r2SCAN gives Ga2BN2P (Imm2) a lowest optical phonon at the zone centre (negative if imaginary) of 183.5 cm⁻¹, a mean lattice thermal conductivity at 300 K of 83.19 W/(m K) and a mean lattice thermal conductivity at 300 K with a single isotope of each element of 89.06 W/(m K).
GFN1-xTB (tight binding) gives SnSi2Ge2 (Cm) a lowest optical phonon at the zone centre (negative if imaginary) of 43.33 cm⁻¹.
PBEsol gives TaMoW8 (P-1) a lowest optical phonon at the zone centre (negative if imaginary) of 131.7 cm⁻¹.
r2SCAN predicts that Ag2GeS2Te (Cmc21) (+3% shear strain between [010] and [001]) has a lowest optical phonon at the zone centre (negative if imaginary) of 24.66 cm⁻¹.